ScWTc<sub>2</sub> in Fm-3m, No. 225 | r2SCAN (remark: the magnetic order is undecided) | net magnetic moment: 0.1 μB/atom
KNaMg<sub>3</sub>O<sub>4</sub> in Cm, No. 8 | r2SCAN | density: 2.71 g/cm³ | energy above competing phases: 57 meV/atom | cohesive energy: 4.40 eV/atom